α-cristobalite SiO2 cut along the (101) plane and hydroxylated to 4.9 Q³ Si–OH groups per nm², etch step (*CH2)(*O)2SiF + HF(g) + NH3(g) → (*CH2)(*O)SiF2 + *OH + NH3(g) (HF breaking the Si-O back bond, with NH3 as the proton's relay; CH2 in place of one of the site's O neighbours), 1.63 nm² cell by r²SCAN+rVV10 (remark: a proton is already shared or passed in the adsorbed state) -> zero-point energy correction to the barrier relative to the adsorbed reactant -0.06 eV, zero-point vibrational energy (ZPVE) correction to the coadsorption energy of the two unreacted molecules 0.26 eV